formula; space group; system; theory; remark; ΔE_f [eV]
Ta3W5C3N5; Pm; neutral N-site vacancy (site 3 of 5), 32 atoms per supercell, pure elements as reference; TM; doubtful: it includes the strain energy of another functional's geometry; 1.6